Calculated properties

Q: What does r2SCAN meta-GGA give for Zr₆AsS₂ (Pnnm, No. 58)?
A: The nearest neighbours (Zr–S) is 2.62 Å and the nearest neighbours (Zr–As) is 2.71 Å.

Q: What does r2SCAN meta-GGA give for Mg₂Co₃Ni (R3̄m, No. 166)?
A: The magnetisation is 0.77 T and the spin polarisation at Fermi level is -56 %.

Q: What does r2SCAN meta-GGA give for Rb₆CdF₈ (Fm3̄m, No. 225)?
A: The nearest neighbours (Cd–F) is 2.26 Å and the nearest neighbours (Rb–F) is 2.77 Å.

Q: What does r²SCAN shifted to the HSE06 gap give for Cs3Ta(O2)4 (I-42m)?
A: The refractive index at 589 nm (across c) is 1.68 and the refractive index at 589 nm (along c) is 1.76.

Q: What does r2SCAN meta-GGA give for LaY₂NpO₈ (P2/m, No. 10)?
A: The formation energy is -3.42 eV/atom.

Task: estimate the r2SCAN meta-GGA result for BaAuF₆ (P1̄, No. 2).
Answer: elastic constant (C11) 85.2 GPa, elastic constant (C12) 29.7 GPa, elastic constant (C13) 29.2 GPa, elastic constant (C22) 55.1 GPa, elastic constant (C23) 32.8 GPa and elastic constant (C33) 63.4 GPa

Task: estimate the r2SCAN meta-GGA result for Zr4RhCu3 (R-3m).
Answer: absorption of a small sphere in water (400 to 700 nm) 22 μm²/μm³ and absorption of a small sphere in water (700 to 1350 nm) 4.9 μm²/μm³

Task: estimate the r²SCAN+rVV10 result for Np₂H₂Br₃Cl (P3m1, No. 156).
Answer: nearest neighbours (Np–H) 2.28 Å, nearest neighbours (Np–Cl) 2.87 Å, nearest neighbours (H–Br) 2.98 Å and nearest neighbours (Np–Br) 3.00 Å

Q: What does r2SCAN meta-GGA give for CaRh6Bi4 (P-6m2) (remark: metallic, and in good metals electrons carry most of the heat)?
A: The bulk over shear modulus is 4.28, the longitudinal sound speed is 3.91 km/s, the transverse sound speed is 1.65 km/s, the mean sound speed is 1.87 km/s, the Debye temperature is 206 K and the minimum lattice thermal conductivity is 0.55 W/(m K).

Task: estimate the r2SCAN meta-GGA result for Y2PdSi2 (C2/m).
Answer: nearest neighbours (Si–Si) 2.47 Å, nearest neighbours (Pd–Si) 2.49 Å and nearest neighbours (Y–Si) 2.95 Å

Q: What does r2SCAN meta-GGA give for Sc₃SnN (Pm3̄m, No. 221)?
A: The plasma frequency is 3.71 eV, the rms Fermi velocity is 4.02 ×10⁵ m/s and the resistivity times mean free path is 14.4 ×10⁻¹⁶ Ω m².

Task: estimate the r2SCAN meta-GGA result for LuPt₂B (P6₂22, No. 180).
Answer: permittivity at 633 nm (ε1) 5.7 and permittivity at 633 nm (ε2) 17